Computed values

We ran r²SCAN on K2LiCu3F12 (C2) and found that its shortest Cu–F bond length is 1.84 Å, its shortest Li–F bond length is 1.95 Å and its shortest K–F bond length is 2.61 Å.
When monoclinic IrMg6Pt5 (P2/m, No. 10) is calculated with r²SCAN, the shortest Mg–Ir bond length is 2.69 Å and the shortest Mg–Pt bond length is 2.70 Å.